gaseous BH2(PH3), name: dihydrido(phosphine)boron
functional: ωB97M-V//ωB97X-D3(BJ)
P 3p weight in the excess-electron MO of the rearranged anion: 74 %
H 1s weight in the excess-electron MO of the rearranged anion: 10 %
B 2p weight in the excess-electron MO of the rearranged anion: 8 %
P 3s weight in the excess-electron MO of the rearranged anion: 5 %
excess-electron orbital RMS radius, rearranged anion: 1.8 Å